Simulation summary

a free-standing (100) film of 6 cation layers cut from rutile (P42/mnm) GeO2, 2×2 cell, with 5 H2O taken up on each face per 51 Å² cell / one-shot HSE06 on r2SCAN+rVV10 orbitals and geometries (remark: not checked against measurements; some molecules are loosely bound and turn easily; sensitive to the arrangement of H) / change in ionisation energy from the bare film (from the bulk band edge, mean of both faces) -2.10 eV
substrate-free ZrO₂ film with a thickness of 8 cation layers, cut parallel to the (101) plane of the polar Pca21 crystal, polar axis c, with 1 × (O replaced by N on the positive face and H⁺ added on the negative face) per 37 Å² cell / r2SCAN+rVV10 (remark: not checked against measurements; the bare film is only metastable; sensitive to the arrangement of H) / change in ionisation energy from the bare film (from the bulk band edge, mean of both faces) -0.54 eV
a free-standing (101) film of 8 cation layers cut from polar orthorhombic (Pca21) HfO2, polar axis c, with 1 × (Cl⁻ added on the positive face and H⁺ added on the negative face) per 36 Å² cell / HSE06 on r2SCAN+rVV10 geometries (remark: not checked against measurements; the bare film is only metastable; sensitive to the arrangement of H) / change in ionisation energy from the bare film (from the bulk band edge, mean of both faces) 0.01 eV
free-standing La₂O₃ (101̄0) thin film of 4 cation layers (hexagonal, P-3m1), indexed on a 3.9 × 3.9 × 6.1 Å cell, 2×1 cell, with 2 HF taken up on each face per 48 Å² cell / r2SCAN+rVV10 (remark: not checked against measurements; the bare film is only metastable; sensitive to the arrangement of H) / change in ionisation energy from the bare film (from the bulk band edge, mean of both faces) 0.44 eV